(101) facet of SiO2 in the α-cristobalite phase capped with 4.9 OCH3 per nm², Cl atom (bonded to C of the surface) of reacted AlCl3 (split into AlCl2 (on O) and CH3Cl (with CH3 from the slab, with no bond to the surface)), coverage 0.61 × 10¹⁴ cm⁻² / HSE06 ΔSCF on r2SCAN+rVV10 geometries (remark: not checked against measurements; other products may be lower) / Cl 2p3/2 core-electron binding energy shift (ΔCEBE) relative to Cl bound to Al in an isolated AlCl3 molecule -2.10 eV
adsorbate-free In0.5Ga0.5As(110), recoil ejection of In from the surface, In sitting 0.71 Å below the top atom, 3-fold coordinated to substrate As, one run after a 6.059 eV kick straight out along the normal, lateral cell area 1.46 nm², 0 K / r2SCAN molecular dynamics / height of the In atom above its initial position at 147.81 fs 3.55 angstrom / height of the In atom above its initial position at 179.23 fs 4.09 angstrom / height of the In atom above its initial position at 208.63 fs 4.53 angstrom / height of the In atom above its initial position at 244.63 fs 5.01 angstrom
monoclinic ZrO2, Zr-site Ti neighboring Zr-site Y, charge -1, atom: O with 1 Ti at 1.82 Å, 1 Zr at 2.18 Å and 1 Y at 2.26 Å, 1.8 Å from the defect / PBEsol ΔSCF on r2SCAN geometries (remark: such values missed their lab check) / oxygen 1s core-electron binding energy minus its value at the same site in the defect-free lattice -0.13 eV / O 1s XPS chemical shift vs. the mean of all oxygen sites in the defect-free crystal -0.35 eV
monoclinic HfO2, O-site C neighboring Hf-site La, 3-coordinate O site, mean O–Hf bond length 2.08 Å, spin-only moments 1 μB (charge +2) and 2 μB (charge +1), charge +1 in a higher-lying local minimum / DFT (r2SCAN) (remark: it has rearranged away from the named sites; one charge is never the lowest (negative U); a lower electronic state was found; such energies were too low in their lab check) / vertical PL energy, conduction band electron captured by the defect at q = +2 0.41 eV / vertical optical transition energy for electron ionization at q = +1 2.39 eV
the reaction NH3* → NH2* + H* on Ru(10-15) precovered with 1.8 (Cp) per nm², 1.69 nm² cell / harmonic transition-state theory on RPBE//rev-vdW-DF2 (remark: any barrier to entering the layer is left out) / log10(s_r) at 300 °C, with s_r the reactive sticking coefficient without blocking by the layer -7.1
free-standing Hf0.5Zr0.5O2 slab (parent phase: tetragonal P42/nmc, orientation: (101), cation layers: 6), indexing cell 3.6 × 3.6 × 5.2 Å, Hf–Zr alternating-plane order, bare faces, 2 Dy-for-Hf and 1 O vacancy per 45 Å² cell, dopants in the second cation layer from the surface / r2SCAN on r2SCAN+rVV10 geometries (remark: the same calculation in r2SCAN+rVV10 missed its lab check; the doped film is only metastable with the dopants in the middle; includes a rearrangement of a face with the dopants in the middle) / energy change on moving Dy from the film's middle to the site, negative if favorable -0.507 eV per Dy
rutile SnO2 (space group P42/mnm, no. 136), Sn-site Sc, ground-state structure at each charge state q / hybrid DFT (HSE06) (remark: the supercell may bias an open shell's anisotropy; not checked against measurements) / ΔE_f (q = 0) at a hydrostatic volume change ΔV/V_0 = -1.5% 61 meV / ΔE_f (q = 0) at a hydrostatic volume change ΔV/V_0 = +1.5% -62 meV / change in defect formation energy at -2% biaxial strain in the (001) plane for charge state 0 105 meV / change in defect formation energy at +2% biaxial strain in the (001) plane for charge state 0 -107 meV / ΔE^f (q = 0, σ ∥ [100], ε = -1%) 9 meV / ΔE^f (q = 0, σ ∥ [100], ε = +1%) -12 meV
polar orthorhombic (Pca21) Hf0.5Zr0.5O2 with Ga on 12.5% of the cation sites and compensating vacancies on 3.12% of the O sites, (111) film at +2% biaxial strain, one quasi-random Hf14Zr14Ga4O62 cell, lowest unconstrained path found for polarization reversal in 32 formula units / HSE06 on r2SCAN+rVV10 geometries (remark: not checked against measurements; the polar phase is strongly distorted) / transition-state energy for polarization switching, relative to the initial polar state 66.1 meV per formula unit